First-principles data

Crystal; System; Theory; Remark; Vertical trap level E_T − E_V(Si) for charge +1 → 0 [eV]; Reorganization energy in the final charge state, q = +1 → 0 [eV]; Vertical trap level E_T − E_V(Si) for charge 0 → +1 [eV]; Reorganization energy in the final charge state, q = 0 → +1 [eV]; Configuration coordinate displacement ΔQ for the +1/0 transition [amu^½ Å]
Si dangling bond (backed by two Si and one O) near the interface of SiO2 on Si(001) (model 3); in the silicon, 0.8 Å away from interface 2; HSE; "one site in one model; this method failed its lab check"; 0.84; 0.29; 0.06; 0.49; 3.0